First-principles data

Crystal	System	Functional	Remark	Result
monoclinic HfO2	zirconium-nitrogen pair (Zr(Hf)–N(i)), charge +1, C1 symmetry, atom: the defect's N, with 2 O, 1 Zr and 1 Hf as neighbours	r²SCAN	-	largest eigenvalue of the on-site force-constant matrix (all other atoms held fixed) 26.0 eV/Å²; middle eigenvalue of the on-site force-constant matrix with all other atoms held fixed 17.4 eV/Å²; self-force constant along the softest principal axis with the rest of the lattice frozen 13.5 eV/Å²
amorphous In-Ga-Zn-O (In:Ga:Zn = 2:1:1)	O atom (bonded to 3 In; 2.67 Å from the defect) at interstitial H (charge -1; as H on metal; nearest metals In at 1.8 Å, In at 1.9 Å, Ga at 2.8 Å, In at 3.4 Å and Ga at 3.5 Å)	LAK on r2SCAN geometries	such values missed their lab check; a learned potential made the glass; usually not the lowest form at this charge	¹⁷O quadrupolar coupling constant C_Q 4.33 MHz
amorphous Si3N4 with 4.3 NH2 and 4.3 NH per nm²	reaction Ru(chd)(CO)3 → RuC9H8O3(NH2)* (in which the surface's Si-N bond parts, with what it took from the surface in brackets; Ru(chd)(CO)3 = tricarbonyl(1,3-cyclohexadiene)ruthenium) at a full inhibitor layer of acetic acid (bound by AcOH + NH2* → C2H3O2* + NH3; 4.3 per nm²), less one molecule per cell,, 1.16 nm² cell, gas at 10 Pa	transition-state theory on HSE06-D3(BJ)//r2SCAN+rVV10	not checked against measurements; its edge-sharing tetrahedra may be unusually reactive; one patch of a glass that a learned potential made; the product can fall back, so it assumes a further step that takes 1 s; the slab has a lower form; with estimated vibrations	log10(net TOF / s⁻¹) at 150 °C, without competing reactions -10.9; log10(net TOF / s⁻¹) at 250 °C, without competing reactions -9.5; log10(net TOF / s⁻¹) at 350 °C, without competing reactions -9.0
electron-induced loss of a singly charged oxygen cation from gas-phase GaOI leaving neutral GaI and 2 free electrons	-	r2SCAN-D4//ωB97X-D3(BJ)	not checked against measurements	thermochemical threshold Eth(0 K) 17.11 eV